Simulation summary

| Formula | Symmetry | Functional | Electron band mass [m₀] |
|---|---|---|---|
| Cs3ReO4 | I-42m | hybrid DFT (HSE06) | 0.89 |